First-principles data

Calculations on the gas-phase dissociative ionization e⁻ + AlMe2(iPr-amd) → AlMe(iPr-amd) + CH3⁺ + 2 e⁻ (iPr-amd: N,N'-diisopropylacetamidinato) with ωB97M-V//ωB97X-D3(BJ) (remark: not checked against measurements) yield a thermochemical threshold at 0 K of 13.55 eV.
Calculations on an In atom (neighbours O at 2.12, 2.25, 2.26, 2.30 and 2.33 Å; H at 1.79 Å; nearest metal In at 3.15 Å; 1.79 Å from the defect) at interstitial H (charge -1; as H on metal; nearest metals In at 1.8 Å, Zn at 2.6 Å, In at 3.1 Å, Zn at 3.1 Å and Zn at 3.1 Å) in a-InZnO (In:Zn = 1:1) with HSE06 ΔSCF on r²SCAN geometries (remark: not checked against measurements; a learned potential made the glass; usually not the lowest form at this charge; without the cell's charged background, about 0.2 eV higher per unit of positive charge) yield an In 3d BE shift vs. mean In BE of the defect-free film of -0.40 eV.
With DFT-r2SCAN, we obtain for a vacancy of O next to a vacancy of O in monoclinic HfO2 (space group P21/c) (on the O site with 4 Hf neighbours at a mean 2.20 Å and the O site with 4 Hf neighbours at a mean 2.20 Å, net spin 0 μB at charge 0 and 1 μB at charge -1, in a metastable form at charge 0) a configuration coordinate displacement ΔQ for the 0/-1 transition of 2.34 amu^½ Å and a largest atom displacement on changing charge state, 0/-1 of 0.10 Å.
Calculations on an O atom (in C9H17N2O3Zr; bonded to O and C; accepting an H bond from O) of the adsorbed product of the step O-Zr(C5H5)(NMe2)2* + O3 → O-Zr(C5H5)(NMe2)(NMeCH2-OOOH)* (earlier: ZrCp(NMe2)3 binds at O-H and loses NMe2 as HNMe2) on OH-terminated α-cristobalite SiO2(101) bearing 4.9 single Si–OH groups per square nanometer (surface coverage 0.61 nm⁻²) with r²SCAN on r²SCAN+rVV10 geometries (remark: the product may have lower forms) yield a ground-state Bader charge of O of -0.56 e.